We ran harmonic transition-state theory on optB88-vdW//rev-vdW-DF2 on the dissociation of adsorbed CH3CH2OH into CH3CH2O* and H* on Ir(111) bearing 1.9 hexafluoroacetylacetonate per nm² (1.61 nm² cell, hfac: hexafluoroacetylacetonate) (remark: the same calculation in rev-vdW-DF2 missed its lab check on clean surfaces' barriers) and found that its log10 of the forward rate constant in s⁻¹ (200 °C) is 3.9, its log10 of the forward rate constant in s⁻¹ (300 °C) is 5.6, its log10 of the forward rate constant in s⁻¹ (400 °C) is 6.7 and its log10 of the backward rate constant in s⁻¹ (300 °C, per site at unit coverages) is 9.4.
We ran harmonic transition-state theory on optB88-vdW//rev-vdW-DF2 on the reaction HCOOH* → HCOO* + H* on Rh(111) precovered with 3.0 CH2CHCH2 per nm² (1.01 nm² cell) (remark: the same calculation in rev-vdW-DF2 missed its lab check on clean surfaces' barriers) and found that its log10 of the forward rate constant in s⁻¹ (200 °C) is 12.4, its log10 of the forward rate constant in s⁻¹ (300 °C) is 12.5, its log10 of the forward rate constant in s⁻¹ (400 °C) is 12.6 and its log10 of the backward rate constant in s⁻¹ (300 °C, per site at unit coverages) is 5.8.
When HCHO* → CH2* + O* on Ru(0001) precovered with 2.9 CH2CHCH2/nm² (in-plane cell area 1.02 nm²) is calculated with harmonic transition-state theory on rev-vdW-DF2 (remark: this method missed its lab check on clean surfaces' barriers), the log10 of the forward rate constant in s⁻¹ (200 °C) is 3.5, the log10 of the forward rate constant in s⁻¹ (300 °C) is 5.2, the log10 of the forward rate constant in s⁻¹ (400 °C) is 6.4 and the log10 of the backward rate constant in s⁻¹ (300 °C, per site at unit coverages) is -4.0.
When the reaction chd* → cyclo[CH2CHCHCHCHCH]* + H* on Mo(110) precovered with 5.3 I per nm² (1.12 nm² cell, chd: 1,3-cyclohexadiene) is calculated with harmonic transition-state theory on rev-vdW-DF2 (remark: this method missed its lab check on clean surfaces' barriers; the layer rearranges into a higher form than its reference, and a lower one may exist; may be too fast, as any rise to the separated fragments isn't counted), the log10 of the forward rate constant in s⁻¹ (200 °C) is 12.8, the log10 of the forward rate constant in s⁻¹ (300 °C) is 13.0 and the log10 of the forward rate constant in s⁻¹ (400 °C) is 13.0.